Al(iPr)3 adsorbed on α-cristobalite SiO2(101) with 4.9 single silanols per nm², molecular adsorbate, areal density 0.61 nm⁻² by r²SCAN+rVV10 -> E_def,surf 0.20 eV, adsorbate distortion energy 0.21 eV, interaction energy of the strained adsorbate and surface in the distortion/interaction analysis -1.86 eV, ΔE_c,nl on adsorption (nonlocal dispersion term) -0.52 eV